First-principles data

Ca3Pb3Nb4S16 (space group C2/m) by GGA-PBE -> hole eff. mass (directional harmonic avg.) 1.127 m_e
monoclinic InGa2Al2P5 (space group No. 8) by GGA-PBE -> hole eff. mass (directional harmonic avg.) 0.272 m_e
SnSiO4 (space group P2) by LDA (remark: doubtful) -> hole eff. mass (directional harmonic avg.) 5.252 m_e
tetragonal Pb2TiHfO6 (space group No. 123) by mBJ -> hole eff. mass (directional harmonic avg.) 0.547 m_e